First-principles data

r2SCAN meta-GGA gives interstitial C at the coincidence interface of B20 CoSi(001) with Ta-terminated WC-type TaN(0001) (most stable interstitial site, 1.54 nm² per solute atom, 8:21 coincidence of surface unit cells, 0° in-plane rotation, strain in TaN of -0.5% and -1.5%) (remark: not checked against measurements; an idealized interface, with no sites tried inside the TaN; the host has moments that may be an artifact; the interface was relaxed in a higher electronic state) an energy change on segregation from an interstitial site in bulk CoSi (negative if energetically favourable) of -3.79 eV.
r2SCAN + spin-orbit coupling predicts that intermetallic Zr5Ir3 (#193) (geometry optimized at the r²SCAN level) has a ⟨vF⟩ of 2.38 ×10⁵ m/s.
ωB97X-D3(BJ) predicts that gaseous SiH2FI has an electric dipole moment of 1.24 D.
PBEsol on r2SCAN geometries predicts that interstitial Sn in amorphous AlN (net charge +1, mean of the cells) (remark: not checked against measurements; a learned potential made the glass; charge or spin leaves the guest in some cells) has a migration barrier over 10 Å from the lowest-energy site of 4.32 eV.
r2SCAN+rVV10 gives wurtzite AlN co-doped with B (4.17% of cation sites) and Lu (4.17% of cation sites) (cell and ions relaxed to zero stress, single Al44B2Lu2N48 SQS cell) a mean basal-plane Born effective charge of N (⊥ c) of -2.55 e and an average Born effective charge of N along the c axis of -2.70 e.
PBE0-D3(BJ) on r2SCAN+rVV10 geometries gives the reaction Si-O + H2S → Si-SH + H-O of one molecule with one Si-O bond in organosilicate glass (SiCOH) with CH3/Si = 2/3 (Si27C18O45H54 model) (for the bond with the lowest-lying transition state identified) (remark: barely checked against measurements; the glass is a bond-switching model; probably about 0.2 eV too low, to judge by coupled cluster on molecules) an activation energy relative to the molecule's lowest-energy state next to the bond of 1.78 eV.
PBE0-D3(BJ)//ωB97X-D3(BJ) predicts that the gas-phase ion-pair formation e⁻ + ZrCl4(CO) → ZrCl4⁻ + CO⁺ + e⁻ (remark: not checked against measurements) has a thermochemical onset at 0 K of 12.67 eV.
r2SCAN+rVV10 gives orthorhombic Pca2_1 HfO2:Sc (6.25% of cation sites) with compensating vacancies on 1.56% and additional uncompensated vacancies on 1.56% of the O sites (zero external stress, single Hf30Sc2O62 SQS cell, concerted ferroelectric switching via tetragonal geometry) (remark: not checked against measurements) a ferroelectric switching energy barrier of 71.1 meV per formula unit, an energy of the switched state referenced to the as-built state, dopants staying on the same sites of 14.9 meV per formula unit and a Psp (half the switching charge along c) of 50.4 μC cm⁻².
r2SCAN meta-GGA gives substitutional Sn solute on the Ru site at a coherent (111) twin boundary in elemental ruthenium (Ru) (#225) (remark: not checked against measurements; the reference site may not be converged) an E_seg at the site nearest the fault plane, negative for binding of 0.407 eV and a segregation energy at the lowest-energy site near the fault (negative = bound) of -0.044 eV.
HSE06 (partly with r2SCAN force constants) + T-matrix and Boltzmann transport predicts that the point defect H(i) in hexagonal gallium mononitride (q = +1, defect density 1×10²⁰ cm⁻³, without phonon-carrier scattering, orientational average) (remark: the same calculation in r2SCAN missed its lab check on dopants that give free carriers; the defect's scattering is probably a little low; rough, as an atom is too loosely held to be harmonic) has a lattice thermal conductivity κL at room temperature with the defect modeled as a massless force-constant perturbation of 101 W m-1 K-1.
HSE06 hybrid DFT predicts that near-interface V_O, SiO2 on the polar faces of GaN (N-face (000-1) GaN/a-SiO2 interface 2, site 2.7 Å into the SiO2, bonded to 2 Si, EF = E_VBM of GaN, μ from O2 molecules) (remark: one site in one model; not converged with the cell's size; not checked against measurements) has a defect formation energy in charge state +2 of -0.79 eV.
DFT-LDA predicts that Gd–Sc co-doped polar o-phase Hf0.5Zr0.5O2 (Pca2_1) with Gd on 6.25% and Sc on 6.25% of cation sites, compensated by vacancies on 3.12% of O sites (cell and ions relaxed to zero stress, single Hf14Zr14Gd2Sc2O62 SQS cell) (remark: not checked against measurements; the polar phase is strongly distorted) has a bulk modulus (Voigt–Reuss–Hill average) of 205 GPa and an isotropic aggregate shear modulus, (GV + GR)/2 of 87 GPa.
B2GP-PLYP-D3(BJ)//ωB97X-D3(BJ) gives electron-impact ion-pair formation from gas-phase C2H5Cl yielding CH2Cl⁺ and CH3⁻ (parent molecule: chloroethane) (remark: not checked against measurements) a thermochemical onset at 0 K of 12.45 eV.
rev-vdW-DF2 with HSE06 band edges gives the point defect P(In) in IGZO (ZnInGaO4) (#160) (atoms exchanged with reservoirs of the pure elements) (remark: not checked against measurements) a formation energy with the Fermi level at midgap of -0.89 eV and a thermodynamically stable charge state at EF = E_VBM + Eg/2 of 2 e.
ωB97X-D3(BJ) gives gaseous GeHBr3 (name: tribromogermane) a R_Ge–H of 1.522 angstrom, a Ge(center)–Br(ligand) distance of 2.271 angstrom, a bond angle ∠(Br–Ge–Br) of 109 deg and a Br–Ge–H angle of 110 deg.
ωB97M-V//ωB97X-D3(BJ) gives the dissociation of C2F5COF⁺ into CF2CFO⁺ and CF3 in the gas phase (parent molecule: pentafluoropropionyl fluoride) (remark: not checked against measurements) a D(0 K) of 1.11 eV.